Formula & Symmetry & System & Functional & Remark & Result \\
\hline
oxidative addition reaction Pt(CH3)2(CO) + Cl2 → Pt(CH3)2Cl2(CO) in the gas phase & - & - & PW6B95-D3(BJ) on a saddle from the learned potential OrbMol-v2 & not checked against measurements; DFT didn't confirm this saddle & transition-state electronic energy relative to the separated reactants (singlet path) 14.8 kJ/mol \\
AlSb & F-43m & Co on Al's site, charge -1, 3 unpaired electrons, no free-carrier scattering, 1e20 defects/cm³ & PBEsol (partly with r2SCAN force constants) + T-matrix and Boltzmann transport & the same calculation in r2SCAN missed its lab check on dopants that give free carriers; leaves out scattering by the defect's spin or reorientation & lattice thermal conductivity at 300 K (with only the defect's mass change) 37.0 W/(m K) \\
monoclinic ZrO2 & P2_1/c, monoclinic & N interstitial defect, total magnetic moment 0 μB for q = +1 and 1 μB for q = 0, metastable configuration at q = +1 & HSE & a lower electronic state was found; one charge is never the lowest (negative U); such values missed their lab check & relaxation energy (charge +1, from the geometry of charge 0) 2.08 eV \\
IrF6 + Ga(CH3)3 → Ir(CH3)F5 + Ga(CH3)2F (gas-phase ligand exchange) & - & - & ωB97M-V//ωB97X-D3(BJ) & not checked against measurements; strong spin-orbit coupling is left out & reaction enthalpy at 298 K -135.4 kJ/mol; Gibbs energy of reaction at 100 °C and 1 bar -148.9 kJ/mol; Gibbs energy of reaction at 200 °C and 1 bar -152.2 kJ/mol; Gibbs energy of reaction at 300 °C and 1 bar -155.4 kJ/mol; Gibbs energy of reaction at 400 °C and 1 bar -158.6 kJ/mol \\